DFT results

MgZn$_3$Cd$_2$S$_4$Se$_2$ (space group P1) by SCAN0 (remark: doubtful: it includes the strain energy of another functional's geometry) => mixing energy relative to Mg$_2$CdS$_2$Se and Zn$_2$CdS$_2$Se in the Cmc21 structure 3.042 meV atom⁻¹